Simulation summary

Nb1 Re1 Se8 W2 (space group Imm2, no. 44), neutral F interstitial, 24-atom cell, from the pure elements / LDA (remark: doubtful: it includes the strain energy of another functional's geometry) / defect formation enthalpy ΔH$_{f}$ -0.51 eV
CaMg2Cu4 (space group I4/mmm) / r2SCAN / cell parameter a 6.600 Å / unit cell dimension c 5.406 Å
NaAgGa2Se4 (space group I-4) / WC (remark: doubtful: it includes the strain energy of another functional's geometry) / alloy formation enthalpy from the I-42d parent compounds AgGaSe$_{2}$ and NaGaSe$_{2}$ 19.25 meV atom⁻¹
Ga$_{2}$PSb (space group #26) / MACE-MPA-0 (machine-learned potential) / K$_{0}$ 65 GPa
PtAg (space group #59) / PET-OMAD-S (machine-learned potential) / atomic volume 15.8 Å^3/atom
CaMg3Al8 (space group P3m1), Ge substituting for Al (site 4 of 4), 1 in 24 / HSE06 (remark: doubtful: it includes the strain energy of another functional's geometry) / substitution energy 0.01 eV
Zr$_{4}$Zn$_{2}$S (space group #12) / r2SCAN / electronic density of states near the Fermi level (within about 0.2 eV) 0.841 states/eV per atom
RuSnSe (space group P21/c), (010) surface, 9.4 Å film / PBEsol / electronic density of states near the Fermi level (within about 0.2 eV) 0.637 states/eV per atom